Computed values

Crystal & Space group & Theory & Mean bond length between the Mg site and its 4 nearest neighbours [Å] \\
\hline
monoclinic Cu$_{2}$MgGeS$_{2}$Se$_{2}$ & C2, #5 & HSE06 hybrid DFT & 2.528 \\
Mg3Cd2S2Te3 & Cm & r2SCAN meta-GGA & 2.676 \\